Calculations on Sn3Ge3N8 (R-3m) with PET-MAD-S 1.6 (machine-learned potential) yield a formation energy of 0.04 eV/atom.
With DFT-LDA, we obtain for La$_{3}$Y (Pm-3m, #221) a volume of 31.8 Å³/atom.
With HSE, we obtain for WMoN$_{2}$ (P3m1, #156) (remark: without LO-TO splitting) a highest zone-center phonon of 757 cm-1.
With MACE-MPA-0 (machine-learned potential), we obtain for BaSr2BPO3 (P63mc) a formation energy of -2.41 eV/atom.
Calculations on CdI2-type tin(IV) selenide (uniaxially strained by +4.5% along [11-20], zero transverse strain) with PET-OMat-S+D3(BJ) (machine-learned potential) yield a lowest optical phonon at the zone centre (negative if imaginary) of 115.3 cm⁻¹.
Calculations on Y2ZnNiB2N2 (P-4m2) with vdW-DF-cx yield a theoretical band gap of 0.00 eV.
Calculations on Ta$_{5}$MoN$_{6}$ (P-62m, #189) with PET-OMat-S (machine-learned potential) yield a shear modulus (Hill average) of 208.0 GPa, a Young's modulus (Hill average) of 519.4 GPa, an elastic constant C11 of 627.9 GPa, an elastic constant C12 of 197.8 GPa, an elastic constant C13 of 183.1 GPa and an elastic constant C33 of 721.8 GPa.
With MACE-MPA-0 (machine-learned potential), we obtain for Na$_{2}$CdI$_{4}$ (Cmmm, #65) a volume of 38.5 Å³/atom.
With r²SCAN, we obtain for HfZr$_{5}$Rh$_{4}$Cu$_{2}$ (I4mm, #107) (+1.5% (110) biaxial strain) (remark: without LO-TO splitting) a highest zone-center phonon of 207 cm-1.
Calculations on In$_{6}$AlAs$_{6}$P (R3m, #160) with AM05 (remark: doubtful: it includes the strain energy of another functional's geometry) yield a formation energy of -0.23 eV/atom.
With AM05, we obtain for Au$_{3}$LiZn$_{2}$ (P4/mmm, #123) a density of states within about 0.4 eV of the Fermi level of 0.260 states/eV per atom.
With GGA-PBEsol, we obtain for CaSF (C2/m, #12) (in the BaSF lattice) (remark: without LO-TO splitting) a highest zone-center phonon of 473 cm-1.
Calculations on BaPdZn$_{2}$ (R-3m, #166) (+2.4% (0001) biaxial strain) with HSE12s+SOC yield a theoretical band gap of 0.00 eV.
Calculations on Hf$_{2}$Se$_{3}$Te (P3m1, #156) with r²SCAN (remark: doubtful: it includes the strain energy of another functional's geometry) yield a formation energy of -1.41 eV/atom.
With SCAN, we obtain for RbPtO$_{6}$I (P312, #149) (-1.6% (11-20) biaxial strain) a theoretical band gap of 2.59 eV.
With HSE, we obtain for D019 Fe$_{3}$Ga a theoretical band gap of 0.00 eV.